{"formula": "Sr3CaNi", "sg": "No. 11", "xc": "DFT-r2SCAN", "mean Bader basin volume V_Bader of Sr [Å^3]": 38.8, "mean Bader basin volume V_Bader of Ca [Å^3]": 66.8, "mean Bader basin volume V_Bader of Ni [Å^3]": 34.2}
{"formula": "NbPt12Sn3", "sg": "No. 123", "xc": "DFT-r2SCAN", "L*": 82, "CIELAB a*": -1, "b* value": 1, "C*ab": 2}
{"formula": "ordered Hf0.75Zr0.25N", "sg": "No. 194", "xc": "DFT-r2SCAN", "mean Bader basin volume V_Bader of Hf [Å^3]": 10.9, "mean Bader basin volume V_Bader of Zr [Å^3]": 12.9, "mean Bader basin volume V_Bader of N [Å^3]": 12.0}
{"formula": "BPSe4", "sg": "No. 82", "xc": "DFT-r2SCAN", "elastic constant C11 [GPa]": 62.7, "elastic constant C12 [GPa]": -0.1, "elastic constant C13 [GPa]": 29.0, "elastic constant C33 [GPa]": 56.3, "elastic constant C44 [GPa]": 36.3, "elastic constant C66 [GPa]": 16.7}
{"formula": "Na3Ba3Sb2As", "sg": "No. 189", "xc": "r²SCAN+rVV10", "distance between the nearest sodium and arsenic atoms [Å]": 3.17, "distance between the nearest sodium and antimony atoms [Å]": 3.28, "distance between the nearest barium and arsenic atoms [Å]": 3.36}
{"formula": "Cs2AuBr", "sg": "No. 123", "xc": "r²SCAN+rVV10", "formation energy [eV/atom]": -1.18}
{"formula": "Sr2GdO4", "sg": "No. 55", "xc": "DFT-r2SCAN", "resistivity–mean free path product along the worst axis [×10⁻¹⁶ Ω m²]": 180, "current spin polarization [%]": 100}
{"formula": "Ni6OF11", "sg": "No. 6", "xc": "r²SCAN+U", "number of 3d electrons per nickel atom in filled states": 8.1, "occupied Ni 3d band center relative to the valence band maximum [eV]": -2.35, "number of 2p electrons per oxygen atom in filled states": 4.8, "occupied O 2p band center relative to the valence band maximum [eV]": -3.11, "number of 2p electrons per fluorine atom in filled states": 5.7, "occupied F 2p band center relative to the valence band maximum [eV]": -3.87}
{"formula": "PdAg12Au3", "sg": "P4/mmm", "xc": "DFT-r2SCAN", "interband imaginary permittivity ε″ at 0.5 eV": 76, "interband imaginary permittivity ε″ at 0.75 eV": 32, "interband imaginary permittivity ε″ at 1 eV": 12, "interband imaginary permittivity ε″ at 1.25 eV": 5.4, "interband imaginary permittivity ε″ at 1.5 eV": 3.2, "interband imaginary permittivity ε″ at 2 eV": 3.2}
{"formula": "Fe6Rh3N", "sg": "R-3m", "xc": "DFT-r2SCAN", "formation energy [eV/atom]": -0.02}
{"formula": "Bi4SbS7", "sg": "No. 8", "xc": "r²SCAN+rVV10", "computed Eg (with SOC) [eV]": 0.00}
{"formula": "Y2NiAuAl6", "sg": "No. 99", "xc": "DFT-r2SCAN", "shear modulus G [GPa]": 48.7, "Young's modulus of elasticity [GPa]": 125, "Poisson ratio (ν)": 0.29, "ρ_calc [g/cm3]": 5.32, "bulk modulus (K) [GPa]": 98.6, "A^U": 0.24}
{"formula": "ordered TiIn0.5Ga0.5", "sg": "No. 123", "xc": "DFT-r2SCAN", "volume [A^3/atom]": 17.2}
{"formula": "CaNi2Zn3", "sg": "No. 191", "xc": "DFT-r2SCAN", "number of 3d electrons per nickel atom in filled states": 9.1, "mean energy of the filled nickel 3d states measured from the Fermi level [eV]": -1.69, "number of 3d electrons per zinc atom in filled states": 10, "mean energy of the filled zinc 3d states measured from the Fermi level [eV]": -7.52}
{"formula": "NiSe", "sg": "No. 136", "xc": "DFT-HSE06", "computed bandgap [eV]": 0.00}
{"formula": "TiNi5Zn4", "sg": "No. 123", "xc": "DFT-r2SCAN", "bulk modulus B0 [GPa]": 170}